Li/B co-substituted wurtzite ZnO with cation-site fractions of 16.7% Li and 16.7% B, stress-free, one quasi-random Zn32Li8B8O48 cell, single domain by HSE06 hybrid DFT (remark: not checked against measurements) => elastic constant C11 158 GPa, elastic constant C12 74 GPa, elastic constant C13 67 GPa, elastic constant C33 146 GPa, elastic constant C44 40 GPa
Sn-doped wurtzite Zn0.67Mg0.33O with Sn on 4.17% of cation sites and charge-compensating vacancies on 4.17% of cation sites, stress-free, one quasi-random Zn28Mg16Sn2O48 cell, single domain by r2SCAN meta-GGA (remark: not checked against measurements) => elastic constant C11 184 GPa, elastic constant C12 109 GPa, elastic constant C13 90 GPa, elastic constant C33 100 GPa, elastic constant C44 45 GPa
Zn/Nb co-substituted wurtzite GaN with cation-site fractions of 25% Zn and 12.5% Nb, stress-free, one quasi-random Ga30Zn12Nb6N48 cell, single domain by r2SCAN meta-GGA (remark: not checked against measurements) => elastic constant C11 293 GPa, elastic constant C12 127 GPa, elastic constant C13 102 GPa, elastic constant C33 297 GPa, elastic constant C44 75 GPa
wurtzite-type AlN with scandium substituted on 25% of the cation sites, (0001) film at -1% biaxial strain, one quasi-random Al36Sc12N48 cell, single domain by DFT (PBEsol) (remark: not checked against measurements) => elastic constant C11 323 GPa, elastic constant C12 154 GPa, elastic constant C13 130 GPa, elastic constant C33 251 GPa, elastic constant C44 92 GPa
wurtzite Al0.67Sc0.33N:Be (18.8% of cation sites) with compensating N vacancies (6.25% of N sites), stress-free, one quasi-random Al23Sc16Be9N45 cell, single domain by DFT-LDA (remark: not checked against measurements) => elastic constant C11 248 GPa, elastic constant C12 144 GPa, elastic constant C13 120 GPa, elastic constant C33 154 GPa, elastic constant C44 99 GPa
Mg/Ta co-substituted wurtzite AlN with cation-site fractions of 16.7% Mg and 8.33% Ta, (0001) film at -1% biaxial strain, one quasi-random Al36Mg8Ta4N48 cell, single domain by DFT (PBEsol) (remark: not checked against measurements) => elastic constant C11 329 GPa, elastic constant C12 141 GPa, elastic constant C13 112 GPa, elastic constant C33 287 GPa, elastic constant C44 90 GPa
polar orthorhombic (Pca21) ZrO2 with Y on 6.25% of the cation sites and compensating vacancies on 1.56% of the O sites, (111) film at -2% biaxial strain, one quasi-random Zr30Y2O63 cell, single domain, axis 1 the long one and 3 along the polarization as counted from fluorite by r²SCAN+rVV10 (remark: not checked against measurements) => elastic constant C11 397 GPa, elastic constant C22 386 GPa, elastic constant C33 374 GPa, elastic constant C23 132 GPa, elastic constant C13 137 GPa, elastic constant C12 174 GPa
wurtzite-type AlN with lanthanum substituted on 4.17% of the cation sites, stress-free, one quasi-random Al46La2N48 cell, single domain by r²SCAN+rVV10 (remark: not checked against measurements) => elastic constant C11 370 GPa, elastic constant C12 138 GPa, elastic constant C13 108 GPa, elastic constant C33 359 GPa, elastic constant C44 108 GPa
Na/Sc co-substituted wurtzite ZnO with cation-site fractions of 4.17% Na and 4.17% Sc, stress-free, one quasi-random Zn44Na2Sc2O48 cell, single domain by HSE06 hybrid DFT (remark: not checked against measurements) => elastic constant C11 202 GPa, elastic constant C12 116 GPa, elastic constant C13 101 GPa, elastic constant C33 194 GPa, elastic constant C44 41 GPa
polar orthorhombic (Pca21) Hf0.5Zr0.5O2 with N on 3.12% of the anion sites and compensating vacancies on 1.56% of the O sites, (001) film at 0% biaxial strain, one quasi-random Hf16Zr16O61N2 cell, single domain, axis 1 the long one and 3 along the polarization as counted from fluorite by r2SCAN meta-GGA (remark: not checked against measurements) => elastic constant C11 375 GPa, elastic constant C22 397 GPa, elastic constant C33 403 GPa, elastic constant C23 133 GPa, elastic constant C13 112 GPa, elastic constant C12 145 GPa
titanium-doped Hf0.5Zr0.5O2 in the polar Pca2_1 phase, Ti on 6.25% of cation sites, (001) film at -2% biaxial strain, one quasi-random Hf15Zr15Ti2O64 cell, single domain, axis 1 the long one and 3 along the polarization as counted from fluorite by DFT-LDA (remark: not checked against measurements) => elastic constant C11 474 GPa, elastic constant C22 411 GPa, elastic constant C33 421 GPa, elastic constant C23 157 GPa, elastic constant C13 153 GPa, elastic constant C12 214 GPa
Li/Si co-substituted wurtzite GaN with cation-site fractions of 8.33% Li and 16.7% Si, stress-free, one quasi-random Ga36Si8Li4N48 cell, single domain by r²SCAN+rVV10 (remark: not checked against measurements) => elastic constant C11 347 GPa, elastic constant C12 125 GPa, elastic constant C13 91 GPa, elastic constant C33 385 GPa, elastic constant C44 96 GPa
wurtzite GaN with Li on 8.33% of the cation sites and Nb on 8.33% of the cation sites, stress-free, one quasi-random Ga40Li4Nb4N48 cell, single domain by r2SCAN meta-GGA (remark: not checked against measurements) => elastic constant C11 303 GPa, elastic constant C12 124 GPa, elastic constant C13 89 GPa, elastic constant C33 287 GPa, elastic constant C44 82 GPa
wurtzite-type AlN with scandium substituted on 16.7% of the cation sites, (0001) film at 0% biaxial strain, one quasi-random Al40Sc8N48 cell, single domain by r2SCAN meta-GGA (remark: not checked against measurements) => elastic constant C11 352 GPa, elastic constant C12 144 GPa, elastic constant C13 122 GPa, elastic constant C33 287 GPa, elastic constant C44 111 GPa
polar orthorhombic (Pca21) ZrO2 with Zn on 9.38% of the cation sites and compensating vacancies on 4.69% of the O sites, stress-free, one quasi-random Zr29Zn3O61 cell, single domain, axis 1 the long one and 3 along the polarization as counted from fluorite by HSE06 hybrid DFT (remark: not checked against measurements) => elastic constant C11 316 GPa, elastic constant C22 350 GPa, elastic constant C33 359 GPa, elastic constant C23 135 GPa, elastic constant C13 110 GPa, elastic constant C12 128 GPa
Zn/Hf co-substituted wurtzite GaN with cation-site fractions of 16.7% Zn and 16.7% Hf, (0001) film at +2% biaxial strain, one quasi-random Ga32Zn8Hf8N48 cell, single domain by r2SCAN meta-GGA (remark: not checked against measurements) => elastic constant C11 273 GPa, elastic constant C12 112 GPa, elastic constant C13 103 GPa, elastic constant C33 233 GPa, elastic constant C44 84 GPa
polar orthorhombic (Pca21) Hf0.5Zr0.5O2 with Y on 6.25% of the cation sites, Ce on 3.12% of the cation sites and compensating vacancies on 1.56% of the O sites, stress-free, one quasi-random Zr15Hf14Y2CeO63 cell, single domain, axis 1 the long one and 3 along the polarization as counted from fluorite by r2SCAN meta-GGA (remark: not checked against measurements) => elastic constant C11 348 GPa, elastic constant C22 380 GPa, elastic constant C33 380 GPa, elastic constant C23 126 GPa, elastic constant C13 110 GPa, elastic constant C12 137 GPa
wurtzite ZnO with Ca on 8.33% of the cation sites, (0001) film at 0% biaxial strain, one quasi-random Zn44Ca4O48 cell, single domain by DFT-LDA (remark: not checked against measurements) => elastic constant C11 208 GPa, elastic constant C12 134 GPa, elastic constant C13 121 GPa, elastic constant C33 200 GPa, elastic constant C44 36 GPa
Zn/Si co-substituted wurtzite AlN with cation-site fractions of 12.5% Zn and 12.5% Si, stress-free, one quasi-random Al36Zn6Si6N48 cell, single domain by r2SCAN meta-GGA (remark: not checked against measurements) => elastic constant C11 388 GPa, elastic constant C12 135 GPa, elastic constant C13 104 GPa, elastic constant C33 381 GPa, elastic constant C44 113 GPa
wurtzite-type Ga0.75Sc0.25N with boron substituted on 8.33% of the cation sites, stress-free, one quasi-random Ga32Sc12B4N48 cell, single domain by DFT (PBEsol) (remark: not checked against measurements) => elastic constant C11 260 GPa, elastic constant C12 125 GPa, elastic constant C13 109 GPa, elastic constant C33 254 GPa, elastic constant C44 74 GPa
wurtzite AlN with Be on 12.5% of the cation sites and Ge on 12.5% of the cation sites, stress-free, one quasi-random Al36Be6Ge6N48 cell, single domain by DFT (PBEsol) (remark: not checked against measurements) => elastic constant C11 371 GPa, elastic constant C12 129 GPa, elastic constant C13 101 GPa, elastic constant C33 352 GPa, elastic constant C44 108 GPa
polar orthorhombic (Pca21) ZrO2 with Pb on 9.38% of the cation sites and compensating vacancies on 4.69% of the O sites, stress-free, one quasi-random Zr29Pb3O61 cell, single domain, axis 1 the long one and 3 along the polarization as counted from fluorite by DFT (PBEsol) (remark: not checked against measurements) => elastic constant C11 286 GPa, elastic constant C22 269 GPa, elastic constant C33 287 GPa, elastic constant C23 85 GPa, elastic constant C13 85 GPa, elastic constant C12 103 GPa
polar orthorhombic (Pca21) ZrO2 with Sr on 6.25% of the cation sites and compensating vacancies on 3.12% of the O sites, stress-free, one quasi-random Zr30Sr2O62 cell, single domain, axis 1 the long one and 3 along the polarization as counted from fluorite by HSE06 hybrid DFT (remark: not checked against measurements) => elastic constant C11 316 GPa, elastic constant C22 348 GPa, elastic constant C33 357 GPa, elastic constant C23 115 GPa, elastic constant C13 97 GPa, elastic constant C12 122 GPa
Mg/Ge co-substituted wurtzite GaN with cation-site fractions of 8.33% Mg and 8.33% Ge, stress-free, one quasi-random Ga40Mg4Ge4N48 cell, single domain by r2SCAN meta-GGA (remark: not checked against measurements) => elastic constant C11 344 GPa, elastic constant C12 127 GPa, elastic constant C13 92 GPa, elastic constant C33 370 GPa, elastic constant C44 93 GPa
wurtzite Al0.75Sc0.25N with Ga on 8.33% of the cation sites, (0001) film at +3% biaxial strain, one quasi-random Al32Sc12Ga4N48 cell, single domain by DFT-LDA (remark: not checked against measurements) => elastic constant C11 296 GPa, elastic constant C12 132 GPa, elastic constant C13 130 GPa, elastic constant C33 163 GPa, elastic constant C44 119 GPa
polar orthorhombic (Pca21) Hf0.5Zr0.5O2 with La on 6.25% of the cation sites and compensating vacancies on 1.56% of the O sites, (111) film at -2% biaxial strain, one quasi-random Hf15Zr15La2O63 cell, single domain, axis 1 the long one and 3 along the polarization as counted from fluorite by DFT-LDA (remark: not checked against measurements) => elastic constant C11 412 GPa, elastic constant C22 374 GPa, elastic constant C33 366 GPa, elastic constant C23 135 GPa, elastic constant C13 149 GPa, elastic constant C12 178 GPa
Li/Al co-substituted wurtzite ZnO with cation-site fractions of 4.17% Li and 4.17% Al, stress-free, one quasi-random Zn44Li2Al2O48 cell, single domain by DFT (PBEsol) (remark: not checked against measurements) => elastic constant C11 197 GPa, elastic constant C12 117 GPa, elastic constant C13 102 GPa, elastic constant C33 208 GPa, elastic constant C44 37 GPa
wurtzite AlN with La on 8.33% of the cation sites, (0001) film at +3% biaxial strain, one quasi-random Al44La4N48 cell, single domain by r²SCAN+rVV10 (remark: not checked against measurements) => elastic constant C11 293 GPa, elastic constant C12 99 GPa, elastic constant C13 103 GPa, elastic constant C33 267 GPa, elastic constant C44 108 GPa
polar orthorhombic (Pca21) Hf0.5Zr0.5O2 with Gd on 6.25% of the cation sites and compensating vacancies on 1.56% of the O sites, (111) film at +3% biaxial strain, one quasi-random Hf15Zr15Gd2O63 cell, single domain, axis 1 the long one and 3 along the polarization as counted from fluorite by r²SCAN+rVV10 (remark: not checked against measurements) => elastic constant C11 231 GPa, elastic constant C22 339 GPa, elastic constant C33 347 GPa, elastic constant C23 92 GPa, elastic constant C13 52 GPa, elastic constant C12 66 GPa
Be/Ge co-substituted wurtzite AlN with cation-site fractions of 25% Be and 25% Ge, stress-free, one quasi-random Al24Be12Ge12N48 cell, single domain by HSE06 hybrid DFT (remark: not checked against measurements) => elastic constant C11 391 GPa, elastic constant C12 122 GPa, elastic constant C13 96 GPa, elastic constant C33 402 GPa, elastic constant C44 119 GPa
Ca/Ge co-substituted wurtzite AlN with cation-site fractions of 25% Ca and 25% Ge, stress-free, one quasi-random Al24Ca12Ge12N48 cell, single domain by r²SCAN+rVV10 (remark: not checked against measurements) => elastic constant C11 257 GPa, elastic constant C12 122 GPa, elastic constant C13 103 GPa, elastic constant C33 252 GPa, elastic constant C44 79 GPa
polar orthorhombic (Pca21) HfO2 with Gd on 12.5% of the cation sites, Si on 6.25% of the cation sites and compensating vacancies on 3.12% of the O sites, stress-free, one quasi-random Hf26Gd4Si2O62 cell, single domain, axis 1 the long one and 3 along the polarization as counted from fluorite by DFT (PBEsol) (remark: not checked against measurements; the polar phase is strongly distorted) => elastic constant C11 110 GPa, elastic constant C22 264 GPa, elastic constant C33 204 GPa, elastic constant C23 15 GPa, elastic constant C13 -38 GPa, elastic constant C12 -5 GPa